Simulation summary

PBE+D3 gives a Ga(In) center in chalcopyrite copper indium selenide [I-42d] (1 out of 8) (remark: doubtful: it includes the strain energy of another functional's geometry) a substitution energy of -0.13 eV.
PBEsol+D3(BJ) gives a Br(Se) center (site 2 of 3) in Ga4TeSe3 [P3m1] (1 out of 12) (remark: doubtful: it includes the strain energy of another functional's geometry) a substitution energy of 0.51 eV.
PET-OMat-S (machine-learned potential) predicts that a Hf(Ti) center (next to 4 Mo and 6 Si) in NbMoTi2Si4 [Pmm2] (1 out of 8) has a substitution energy of 0.35 eV.
PBEsol predicts that Sb substituting for Mg in SrMg2As2 [P-3m1] (under -3% of biaxial strain in the (0001) plane (on the ordered crystal's own axes), 1 in 12) (remark: doubtful: it includes the strain energy of another functional's geometry) has a substitution energy of 2.90 eV.
PET-OMAD-S (machine-learned potential) predicts that Ga substituting for Si (site 4 of 5) in Sn3Si5 [P3m1] (1 in 20) has a substitution energy of 0.10 eV.
r²SCAN+rVV10 gives a Sb(Ge) center in SiGe [Imm2] (1 out of 16) (remark: doubtful: it includes the strain energy of another functional's geometry) a substitution energy of 0.94 eV.
PET-OMat-S (machine-learned potential) gives a Pt(Ni) center in PdNiGeSi [P2_1] (1 out of 8) a substitution energy of -0.26 eV.
LAK predicts that P substituting for Te in HgZnSeTe [R3m] (1 in 7) (remark: doubtful: it includes the strain energy of another functional's geometry) has a substitution energy of 0.64 eV.
PBEsol predicts that a Cd(Al) center in zinc-blende aluminum monophosphide (1 out of 16) (remark: doubtful) has a substitution energy of 2.00 eV.
MACE-MPA-0+D3(BJ) (machine-learned potential) gives a Sn(Al) center in AlTaO4 (aluminum orthotantalate) [I4_1md] (1 out of 6) a substitution energy of 3.98 eV.
PBEsol predicts that a P(O) center (next to 2 Ir and 1 Ru) in RuIrO4 [Cmmm] (-1.5% (100) epitaxial strain ({110} in tetragonal indexing), dopant fraction 1/16) has a substitution energy of 3.10 eV.
r2SCAN gives Ga substituting for Si in FeSi-type RuSi [P213] (1 in 16) a substitution energy of 0.69 eV.
PBEsol predicts that a Zr(Ti) center (site 2 of 2) in HfTi3N4 [R-3m] (1 out of 12) has a substitution energy of 0.21 eV.
r2SCAN predicts that a N(P) center in In4SbP3 [P-43m] (1 out of 12) has a substitution energy of 1.53 eV.
PBEsol predicts that a Si(Ga) center (next to 4 As) in Ga3Al2P3As2 [Cm] (1 out of 9) has a substitution energy of 1.37 eV.
PBE gives an Al(C) center (site 1 of 2) in CSi3 [P3m1] (1 out of 8) a substitution energy of 1.41 eV.
SevenNet-0 (machine-learned potential) predicts that a Cd(In) center in InAl3O6 [R3] (1 out of 4) has a substitution energy of 2.00 eV.
PBEsol predicts that an In(Be) center in BeTeO4 [I-4] (1 out of 5) has a substitution energy of 3.24 eV.
SevenNet-l3i5 (machine-learned potential) gives a N(O) center in HfO2 (hafnium(IV) oxide) [P4_2/nmc] (1 out of 16) a substitution energy of 5.22 eV.
LDA predicts that a Se(S) center (site 4 of 4) in Mo3ReS8 [Pmm2] (1 out of 16) (remark: doubtful: it includes the strain energy of another functional's geometry) has a substitution energy of 0.56 eV.
PBE+D3(BJ) predicts that a Br(S) center (next to 3 Re) in SnReS4 [P-6m2] (1 out of 16) has a substitution energy of 1.25 eV.
MACE-MPA-0 (machine-learned potential) predicts that a Ru(Co) center in CoNiSi4 [R-3m] (1 out of 4) has a substitution energy of 0.73 eV.
LAK gives a Te(Se) center (site 3 of 4) in HfSn3Se8 [P2/m] (1 out of 16) (remark: doubtful: it includes the strain energy of another functional's geometry) a substitution energy of 0.63 eV.
PBE predicts that a Pb(Ag) center in AgLi5AlSn [R3m] (1 out of 4) (remark: doubtful: it includes the strain energy of another functional's geometry) has a substitution energy of 0.48 eV.